First-principles data

Formula, Space group, Case, Method, Remark, Result
cubic LiCuO₂, #227, start: HSE06, spin-polarised G₀W₀@HSE06 (with r²SCAN+U's spin-orbit coupling added), -, "QP band gap Eg (G0W0/HSE06, with SOC) 2.67 eV; conduction band edge spin splitting (HSE06+G0W0 with SOC) 4.13 eV; E(lowest empty d) − E_CBM (G₀W₀/HSE06 + SOC) 0.00 eV"
trirutile-type lithium hexafluoromolybdate(IV), #136, -, r²SCAN+U+rVV10, the magnetic order is undecided, largest local moment 1.10 Bohr magnetons; spontaneous magnetization 0.24 T; FM stabilisation energy against the most favourable competing order 0.0 meV per magnetic atom
monoclinic Co₂SnO₅, #14, non-spin-polarized, r²SCAN+U+rVV10, -, E_form -1.4 eV/atom
tetragonal TiTcO₄, #113, -, r²SCAN, -, E_form -2.5 eV/atom
MoCrGe4, F222, -, GGA-PBEsol, -, volumetric mass density 8.49 g cm⁻³; decomposition energy (negative if stable) 127 meV/atom; total DOS at the Fermi energy 0.32 per eV per atom
SrCd2O3, C2/m, -, r²SCAN, -, theoretical band-gap energy 1.5 eV
trigonal ZrIBr, #157, -, r²SCAN, -, net spin moment 0.0 Bohr magnetons per atom
tetragonal Cu₃Zn₂Ga₃S₈, #81, -, r²SCAN, -, incompressibility 84 GPa